With r²SCAN, we obtain for Sc₇Fe₂Te₂ in #44 a site moments (Fe) of 2.27 μB. With r2SCAN+rVV10, we obtain for La₂Sc₂CBi₂ in #139 a site moments (La) of 0.08 μB and a site moments (Sc) of 0.13 μB. With r2SCAN+U, we obtain for CsAgNpCl₆ in #74 a site moments (Np) of 2.86 μB. Calculations on Na₄Bi₃VSe₈ in #166 with r2SCAN+rVV10 yield a site moments (V) of 1.95 μB. Calculations on Co5Rh in C2/m with r²SCAN yield a site moments (Rh) of 0.87 μB. With r2SCAN+U, we obtain for FrCrV₂O₇ in #13 a site moments (Cr) of 2.38 μB and a site moments (V) of 0.07 μB. Calculations on Y7Pd3 in P63mc with r²SCAN yield a site moments (Pd) of 0.04 μB. With r²SCAN, we obtain for Ce₂CrIrP₂O₂ in #115 a site moments (Ce) of 0.61 μB, a site moments (Cr) of 2.46 μB, a site moments (Ir) of -0.12 μB and a site moments (P) of -0.10 μB. Calculations on Ti₃Co₂Au₃ in #189 with r²SCAN yield a site moments (Ti) of 0.39 μB and a site moments (Co) of -0.87 μB. With r²SCAN, we obtain for FeCo₆Ge₃ in #11 a site moments (Fe) of 3.14 μB. With r2SCAN+U, we obtain for Na₂LiPuCl₆ in #146 a site moments (Pu) of 4.71 μB. With r²SCAN, we obtain for Y5Cu2In in I4/mcm a site moments (Cu) of 0.04 μB and a site moments (In) of 0.05 μB. Calculations on Na₃Cd₂ZrO₆ in #12 with r²SCAN yield a site moments (Cd) of 0.05 μB. Calculations on Na3Tl3CoO8 in R-3m with r²SCAN yield a site moments (Co) of 0.91 μB. With r²SCAN, we obtain for FePd₃Cu₂ in #123 a site moments (Fe) of 3.46 μB. With r2SCAN+rVV10, we obtain for K2Ce2TiS6 in C2/m a site moments (Ce) of 0.91 μB and a site moments (Ti) of 0.16 μB. Calculations on Co₅PdSe₈ in #216 with r²SCAN yield a site moments (Pd) of -0.15 μB. Calculations on KPuVCl₆ in #163 with r2SCAN+U+rVV10 yield a site moments (Pu) of 4.73 μB and a site moments (V) of 2.49 μB. Calculations on Rb4CeAc3O8 in R-3m with r2SCAN+U yield a site moments (Ce) of 0.94 μB. With r2SCAN+U+rVV10, we obtain for Ta2VF12 in P-1 a site moments (V) of 2.25 μB. Calculations on La₄AgTe₂Se in #10 with r2SCAN+rVV10 yield a site moments (Ag) of 0.05 μB. With r²SCAN, we obtain for VMoCr₂ in #216 a site moments (V) of -1.13 μB and a site moments (Mo) of 0.71 μB. With r²SCAN, we obtain for K2Cr2VS6 in C2/m a site moments (Cr) of 2.76 μB and a site moments (V) of 1.16 μB. Calculations on TiCrMn₂ in #225 with r²SCAN yield a site moments (Ti) of -1.13 μB, a site moments (Cr) of -3.04 μB and a site moments (Mn) of 2.94 μB.